First-principles data

Crystal	Symmetry	Method	Result
AuZn6Ga intermetallic	#2	r2SCAN	number of electrons in occupied 4p states per Ga atom 3.4; mean energy of the filled gallium 4p states measured from the Fermi level -3.81 eV
francium gold chloride (Fr2AuCl5)	#107	r2SCAN+rVV10	electron effective mass for density of states calculations 5.5 m_0; effective density of states in the conduction band at 300 K 3.2e+20 per cm³; ΔE to next CB 3.65 eV; hole effective mass mh* 2.5 m_0; hole DOS mass mdh 3.1 m_0; effective density of states in the valence band at 300 K 1.3e+20 per cm³
lanthanum cobalt antimonide (La3CoSb)	#62	r2SCAN+rVV10	nearest-neighbour bond length d(La–Co) 2.31 Å; nearest-neighbour bond length d(La–Sb) 3.34 Å
Al2CrIr2PdTi2	#115	r2SCAN	average interband contribution to Im(ε) in the 800–2500 nm range 27
HgK2S4Si	#5	r2SCAN+rVV10	volume per atom 25.1 Å^3/atom
rubidium potassium neptunium chloride (Rb2KNpCl6)	#14	r2SCAN+rVV10	electron effective mass for density of states calculations 18 m_0; effective density of states in the conduction band at 300 K 1.9e+21 per cm³; energy separation to the next conduction band of the same spin 0.00 eV; spin splitting between the conduction band edges 0.77 eV; hole DOS mass mdh 17 m_0; effective density of states in the valence band at 300 K 1.7e+21 per cm³
C10H10AgBF4N4S	#18	r2SCAN+rVV10	energy above the hull (EAH) 227 meV atom⁻¹; cohesive energy 4.89 eV per atom; density ρ 2.15 g/cc
Ta2V3Ir	P63/mmc	r2SCAN	Ta 5d projected DOS at the Fermi level (states/eV per Ta atom) 0.66; V 3d projected DOS at the Fermi level (states/eV per V atom) 0.89; Ir 5d projected DOS at the Fermi level (states/eV per Ir atom) 0.63
La4O4SSe2	#38	HSE06	calculated VBM–CBM gap 2.53 eV
bismuth molybdenum sulfide (BiMo2S2)	#11	r2SCAN	volume per atom 20.2 Å^3/atom
WMo8 intermetallic	#139	r2SCAN	DOS at EF 0.56 per eV per atom
lithium thulium bismuth selenide (Li3TmBi2Se6)	#12	r2SCAN	mh* (11° from a) 0.18 m_0; effective mass of holes at 11° to the ab-plane normal 0.74 m_0; hole mass along the b-axis 1.2 m_0